We ran PBEsol ΔSCF on r²SCAN+rVV10 geometries on a Cl atom (bonded to Hf, and to Al of the surface; one of 4 alike) of intact adsorbed HfCl4 on bare (110) face of NiAl (coverage 1.08 × 10¹⁴ cm⁻²) (remark: its lab check passed, but had no case like this) and found that its chlorine 2p3/2 electron binding energy below the Fermi level after calibration against a single experimental peak is 198.82 eV.
When the reaction SiH4* + I* → SiH3* + HI* on Si-terminated NbSi2(10-12) is calculated with rev-vdW-DF2 (remark: not checked against measurements), the ΔE_rxn (species adsorbed separately) is 1.25 eV.
When CO on Al-terminated RuAl(100) is calculated with detailed balance with unit sticking on rev-vdW-DF2 (remark: this method missed its lab check on binding energies), the log₁₀ of the desorption rate coefficient in s⁻¹ at 200 °C is 6.7, the log₁₀ of the desorption rate coefficient in s⁻¹ at 300 °C is 8.2 and the log₁₀ of the desorption rate coefficient in s⁻¹ at 400 °C is 9.2.
When the reaction AlEt3 → C6H14Al* + H* (by C-H scission; AlEt3 = triethylaluminium) at a full inhibitor layer of (dimethylamino)trimethylsilane (bound by SiMe3(NMe2) → SiC5H14N* + ½ H2; 2.0 per nm²) on bare W(110) (1.48 nm² cell) is calculated with r²SCAN+rVV10, the Bader atomic charge of the W atom taking part in the reaction, at the transition state is 0.34 e, the Bader atomic charge of the C atom taking part in the reaction, at the transition state is -0.83 e and the Bader atomic charge of the H atom taking part in the reaction, at the transition state is -0.26 e.
We ran RPBE on Co at the coincidence interface of Ru(0001) with β-Si3N4(0001) (one solute atom per 1.58 nm², matched at 25:3 surface cells, rotated by 30°, Si3N4 strained by 2.6% and 2.6%) (remark: the same calculation in r2SCAN missed its lab check; an idealized interface, with no sites tried inside the Si3N4) and found that its Rice-Wang change in work of separation per solute atom, solute on the Ru fracture surface (negative if embrittling) is 0.36 eV.
We ran r²SCAN on Fe solute in Ir in Fm-3m (remark: this method missed its lab check on differences between solutes) and found that its Q_vac (equilibrium, from the most stable site) is 4.12 eV.
When the dissociation of gaseous Sb(OH)2⁻ into Sb(OH) and OH⁻ is calculated with ωB97M-V//ωB97X-D3(BJ) (remark: not checked against measurements), the ΔE of dissociation at 0 K is 2.74 eV.
When CCHC(C)CHCHCC adsorbed on the Ru(0001) surface precovered with 3.9 × 10^14 CO/cm² (slab cell with a surface area of 1.02 nm²) is calculated with optB88-vdW//rev-vdW-DF2 (remark: the same calculation in rev-vdW-DF2 missed its lab check on clean surfaces), the formation energy (reference species: CH4(g), H2(g)) is 8.70 eV and the E_ads − E_ads(clean surface), positive if weaker is 0.17 eV.
We ran rev-vdW-DF2 on r²SCAN+rVV10 geometries on one HF molecule in amorphous SiO2 network (passing through a ring of 10 Si and 10 O at one periodic cell's bottleneck, centred 2.34 Å from the nearest atom of the undisturbed structure, closest contact 1.68 Å between H of the gas and O of the glass) (remark: not checked against measurements; a learned potential made the glass) and found that its permeation activation energy E_P (maximum along the most favorable pathway through the glass, measured from the free gas) is 0.11 eV and its overall diffusion barrier along the optimal minimum-energy path (MEP) through the glass, referenced to the lowest-energy site is 0.50 eV.
We ran HSE06-D3(BJ)//r²SCAN+rVV10 on the etch step (*N)2(*NH)Si(NH2) + HF(g) → (*N)2(*NH)SiF + NH3(g) (HF replacing NH2) on non-crystalline Si3N4 with surface concentrations [NH2] = 4.3 nm⁻² and [NH] = 4.3 nm⁻² (surface Si with pre-reaction bonds to N of 1.71, 1.71, 1.81 and 1.85 Å, of which the 1.71 Å one breaks, lateral cell area 1.16 nm²) (remark: r2SCAN+rVV10 missed its lab check on barriers; its edge-sharing tetrahedra may be unusually reactive; one patch of a glass that a learned potential made; one site of one small amorphous model; other bonds change too; the surface is metastable, as it has a lower form) and found that its activation barrier (from an intermediate) is 0.95 eV, its TS energy relative to isolated reactants is 0.22 eV, its reverse barrier from an intermediate is 1.88 eV and its overall reaction barrier, taken as the greatest climb from any state to a later one on the energy profile including desorption is 0.95 eV.
We ran r²SCAN+rVV10//rev-vdW-DF2 on the surface reaction PF(ads) → F(ads) + P(ads) on Si-terminated t-MoSi2(112), t = tetragonal (remark: not checked against measurements; the surface itself rearranges) and found that its ΔE_rxn (species adsorbed separately) is -2.03 eV.
When an O atom (bonded to 3 In at 2.06 to 2.13 Å) in amorphous form of InGaZnO4 (pristine structure from quench run 7) is calculated with r²SCAN with semicore states (remark: such values missed their lab check; a learned potential made the glass; the sign means little, as η is near 1), the ¹⁷O quadrupole coupling constant (C_Q) is 4.79 MHz.
We ran optB88-vdW//r²SCAN+rVV10 on the reaction MoO2Br2 → MoOBr2(H)* + O* (in which its Mo-O bond parts, with what it took from the surface in brackets) on Si(100)-(2×1), with one H on each dimer atom (1.18 nm² cell) (remark: r2SCAN+rVV10 missed its lab check on barriers) and found that its activation barrier relative to the adsorbed state is 0.89 eV, its E_TS relative to the separated reactants is 0.32 eV and its largest step barrier relative to a minimum on the path is 1.03 eV.
When the gas-phase silylation Pt(CH3)3Cp + Si2H6 → Pt(SiH3)(CH3)2Cp + SiH3CH3 is calculated with ωB97M-V//ωB97X-D3(BJ) (remark: not checked against measurements; part of the path wasn't followed, so the barrier may be higher), the ΔH‡(298 K) relative to separated reactants on the singlet surface is 136.8 kJ mol⁻¹.
We ran PBE0-D3(BJ) on the gas-phase reaction HfH3 → HfH2 + H (remark: not checked against measurements) and found that its bond dissociation enthalpy (BDE) at 298 K is 307.1 kJ mol⁻¹ and its entropy change of the reaction at 298 K and 1 bar is 100 J/(mol K).
When indium- and tantalum-doped TiO2 anatase (4 In and 4 Ta in place of titanium in 8 formula units) (most stable of the configurations tested, unstressed P2/c structure, axes as in ideal anatase with a ≤ b) is calculated with DFT-LDA (remark: the same calculation in PBEsol on the r2SCAN+rVV10 structure missed its lab check), the high-frequency dielectric constant along a is 4.37, the high-frequency dielectric constant along b is 4.37 and the optical dielectric constant along the c axis is 4.39.
When Zn substituting for Si (Zn_Si) in 4H-SiC (4H polytype, Si(h) site, q = -2, no phonon-carrier scattering, defect concentration 1×10²⁰ cm⁻³) is calculated with r²SCAN + T-matrix and Boltzmann transport (remark: this method missed its lab check on dopants that give free carriers; the defect's scattering is probably a little low), the average rate of phonon scattering by defects at 2 THz is 0.23 ns⁻¹, the average rate of phonon scattering by defects at 3 THz is 1.9 ns⁻¹, the average rate of phonon scattering by defects at 4 THz is 16 ns⁻¹, the average rate of phonon scattering by defects at 6 THz is 270 ns⁻¹, the average rate of phonon scattering by defects at 8 THz is 71 ns⁻¹ and the average rate of phonon scattering by defects at 12 THz is 89 ns⁻¹.
When N on O's site in amorphous In-Ga-Zn oxide (In:Ga:Zn = 1:2:1) (at an O site originally bonded to Ga at 1.82 Å, Ga at 1.85 Å, Ga at 2.09 Å, Fermi level at the conduction band minimum, against ½N2 and ½O2) is calculated with HISS (remark: a learned potential made the glass; not checked against measurements, and a related check on crystals missed; a single hole may be bound too weakly; one site in one model; includes a lasting rearrangement of the glass), the E_form, charge state 0 is 4.44 eV.
When the gas-phase reaction Sn(CF3)Cl3 → Sn(CF3)Cl2 + Cl is calculated with a collision-limit estimate on ωB97M-V//PBE0-D3(BJ) (remark: not checked against measurements), the log10 of an upper bound on the high-pressure rate constant in s⁻¹ at 200 °C is -21.7, the log10 of an upper bound on the high-pressure rate constant in s⁻¹ at 300 °C is -14.8 and the log10 of an upper bound on the high-pressure rate constant in s⁻¹ at 400 °C is -10.0.
When one additional C atom incorporated in an amorphous W2N matrix (in one cell, at the highest saddle of the easiest endless path, with nearby atoms W 2.04, W 2.05, W 2.09, W 2.13, W 2.50 Å away, without zero-point energy) is calculated with PBEsol on rescaled r²SCAN geometries (remark: not checked against measurements; for H in metallic glasses such barriers are mostly above the measured ones; a learned potential made the glass), the activation energy of permeation (per atom, from diamond) is 1.90 eV and the diffusivity activation energy (E_a) is 3.39 eV.
We ran HSE on P on O's site in α-Al2O3 in R-3c and found that its shortest P–O bond length, q = +7 is 1.51 angstrom, its phosphorus displacement from the lattice site in the +7 charge state is 2.15 angstrom, its shortest P–O bond length, q = +5 is 1.53 angstrom, its phosphorus displacement from the lattice site in the +5 charge state is 1.29 angstrom, its shortest P–O bond length, q = +4 is 1.60 angstrom and its phosphorus displacement from the lattice site in the +4 charge state is 1.27 angstrom.
When the polar dissociation of an isolated SiF3O molecule to SiOF2⁺ and F⁻ by electron impact is calculated with ωB97M-V//ωB97X-D3(BJ) (remark: not checked against measurements), the thermochemical onset at 0 K is 12.40 eV.
We ran r²SCAN on a Ga atom (with a share of the trapped electrons; neighbours O at 1.90, 1.93 and 2.06 Å; nearest metal Zn at 2.67 Å; 3.5 Å from the defect) at an O vacancy holding one H (charge -1; as H on metal; the missing O was bonded to 2 Ga and 1 Zn; nearest metals Ga at 1.6 Å, Zn at 2.0 Å, In at 3.0 Å, Zn at 3.2 Å and Zn at 3.4 Å) in In-Ga-Zn oxide (amorphous, 1:1:2 metal atomic ratio) (remark: not checked against measurements; a learned potential made the glass; it may ionize in a larger cell; metals trap two of the electrons, and in HSE06 such forms are almost never as stable as charge +1; includes a lasting rearrangement of the glass; without the cell's charged background, about 0.2 eV higher per unit of positive charge; with the core hole its sign may differ) and found that its Ga 1s binding energy shift in the initial-state approximation, relative to the Ga mean in the pristine film is 0.03 eV and its initial-state contribution to the Ga 1s binding energy shift, referenced to the same atom with no defect present is 0.24 eV.
When a (0001) slab in vacuum with 10 cation layers cleaved from bulk wurtzite GaN (space group P6_3mc) (adsorption of OH⁻ at the positive polar face and H⁺ at the opposite face, each at an areal density of 3 per 35 Å², 2×2 cell) is calculated with r²SCAN+rVV10 (remark: not checked against measurements), the ECoN in cation layer 7 (numbered from the positive face of the polarization) is 4.0, the ECoN in cation layer 8 (numbered from the positive face of the polarization) is 4.0, the ECoN in cation layer 9 (numbered from the positive face of the polarization) is 4.0 and the ECoN in cation layer 10 (numbered from the positive face of the polarization) is 4.0.